When CsPbTlBr6 (P312, #149) is calculated with HSEsol+SOC, the theoretical electronic band gap is 2.20 eV. When ordered Hf0.5Ti0.5Mn2 (F-43m, #216) is calculated with MS2 (remark: doubtful), the DOS within ~0.4 eV of EF is 0.662 states/eV per atom, the spin polarization P close to the Fermi level is -3.95 % and the largest local magnetic moment (spin contribution) is 1.057 μB. We ran DFT-r2SCAN on a neutral Ba-on-Cu antisite in Ba2CuO2F2 (I4/mmm) (35-atom cell, from the pure elements) and found that its energy of formation is -0.10 eV. When the (10-10) facet of SrLa2Cu6 (P6/mmm, #191) (12.8 Å slab) is calculated with AM05 (remark: doubtful: it includes the strain energy of another functional's geometry), the E_surf is 1.39 J/m2. When Mo3RuCo2Si3 (P3m1, #156) is calculated with DFT-PBEsol (remark: without LO-TO splitting), the ω_max(Γ) is 349 cm^-1. We ran DFT-PBEsol on a neutral Au-on-Y antisite in Y3AuAl3Si2 (P31m) (54-atom cell, from the pure elements) and found that its energy of formation is 2.04 eV. When Co2Ga3 (P-3m1, #164) is calculated with DFT-r2SCAN, the DOS within ~0.4 eV of EF is 0.754 states/eV per atom. We ran DFT-HSE06 on Au incorporated on the Ti sublattice (AuTi) in Ti2C (I4_1/amd, #141) (1 of 16 replaced) and found that its DOS within ~0.4 eV of EF is 0.457 states/eV per atom. We ran DFT-r2SCAN on ScPt2In (P4/mmm, #123) and found that its DOS within ~0.2 eV of EF is 0.406 states/eV per atom and its average band velocity magnitude at EF is 6.058 10⁵ m/s. When the (11-20) surface of GdTlSe2 (R-3m) (8.3 Å film) is calculated with PET-OMat-S (machine-learned potential), the E_surf is 0.50 J/m2. We ran DFT-r2SCAN on Si incorporated on the Al sublattice (SiAl) (next to 1 As and 3 P) in Ga2AlPAs2 (P3m1, #156) (1 of 8 replaced) (remark: doubtful: the k-mesh, or the interpolation on it, may be too coarse) and found that its average distance from the impurity site to the 4 nearest atoms is 2.352 Å. We ran v2-sregTM on Sc5Ge3 (P6_3/mcm, #193) and found that its DOS within ~0.4 eV of EF is 0.634 states/eV per atom.